Computed values

crystal & case & method & remark & non-dissociative adsorption energy (negative if bound) [eV] \\
\hline
a-SiO$_2$ slab with 4.1 surface OH per nm² & bis(diethylamino)silane adsorbed, 1.45 nm² of surface per supercell & r²SCAN+rVV10 & not checked against measurements; one patch of a glass that a learned potential made; the reference surface relaxed to a lower form; the slab has a lower form & -1.17 \\
TiN(111), with a full layer of O in the places of the next N, and H on one O in three & (cyclopentadienyl)trimethoxohafnium adsorbed, 0.93 nm² cell & rev-vdW-DF2//r²SCAN+rVV10 & not checked against measurements; crowded by its periodic images & -1.35 \\
clean Cu(111) & Hf(NO3)4 adsorbed on a full inhibitor layer of acetylacetone (enol) (bound by Hacac → C5H7O2* + ½ H2; 2.7 per nm²), 1.48 nm² of surface per supercell & rev-vdW-DF2//r²SCAN+rVV10 & not checked against measurements; the inhibitors move aside, over an unknown barrier & -1.17 \\
clean Ru(0001) & tricarbonyl(trimethylenemethane)ruthenium adsorbed on a full inhibitor layer of isopropanol (bound by iPrOH → C3H7O* + ½ H2; 3.8 per nm²), less one molecule per cell,, 1.57 nm² of surface per supercell & r²SCAN+rVV10 & not checked against measurements; the inhibitors move aside, over an unknown barrier & -3.17 \\